| Compound | Symmetry | Functional | GH [GPa] | E_Hill [GPa] | c11 [GPa] | c12 [GPa] | c13 [GPa] | c33 [GPa] |
|---|---|---|---|---|---|---|---|---|
| rhombohedral ordered Cd₀.₆Zn₀.₄S₀.₈Se₀.₂ | No. 160 | PET-OMat-S (machine-learned potential) | 20.97 | 55.79 | 83.99 | 38.09 | 36.58 | 105.0 |